Computed values

Bi<sub>2</sub>MnFeO<sub>6</sub> (Pc) was studied in r2SCAN+U, where its cell volume per atom equals 12.5 Å3/atom.
LiCuNbBr7 (C2/m) was studied in r2SCAN+rVV10, where its formation energy equals -1.01 eV per atom.
Within DFT-PBE, W<sub>7</sub>Co<sub>6</sub> (R-3m) is found to have a cell volume per atom of 13.3 Å3/atom.
AgAsSe<sub>2</sub> (R-3m) was studied in r2SCAN+rVV10, where its total magnetic moment per atom equals 0.00 μB per atom.